DFT-PBEsol run on Zn at the Σ9 (221)[1-10] symmetric tilt grain boundary in fcc Cu, one solute atom per 0.77 nm² (remark: the same calculation in r2SCAN missed its lab check) finished: segregation energy from a substitutional site in bulk Cu (negative if bound) (most stable site) = -0.06 eV